Simulation summary

MFM capacitor at V = 0 (film: Pca21 Hf0.5Zr0.5O2 (001), both electrodes: TiN (111) with Ti termination), 8 cation planes thick, ordered alloy, rock-salt TiN strained to fit the film, abrupt single-domain model, polarization counted from cubic fluorite, polarized from bottom to top, with one added H atom between cation planes 4 and 5 from the bottom, one per 79 Å², neutral cell, planes counted from the interface that the polarization points away from by r2SCAN+rVV10 (remark: not checked against measurements; the film became distorted at an interface) -> out-of-plane polar cation-anion offset in cation plane 2 0.22 Å, out-of-plane polar cation-anion offset in cation plane 3 0.23 Å, out-of-plane polar cation-anion offset in cation plane 4 0.25 Å, out-of-plane polar cation-anion offset in cation plane 5 0.31 Å, out-of-plane polar cation-anion offset in cation plane 6 0.30 Å, out-of-plane polar cation-anion offset in cation plane 7 0.20 Å